| compound | space group | case | functional | result |
|---|---|---|---|---|
| luzonite-type AlGa₃As₄ | - | Ru substituting for Al (Ru_Al) | the study of a defect in HSE06 (with r2SCAN's lattice and size correction) | HSE06 donor charge transition level below the conduction band minimum 0.96 eV; defect acceptor ionization energy E_A − E_V calculated with HSE06 1.23 eV; HSE06 trap depth of the deepest defect level, relative to the nearest band edge 0.70 eV |
| cubic Ru₂ScPa | Fm-3m, cubic | - | r2SCAN+rVV10 | mass density 10.93 g cm⁻³; cohesive energy (E_coh) 6.64 eV atom⁻¹; DOS at E_F 0.797 per eV per atom |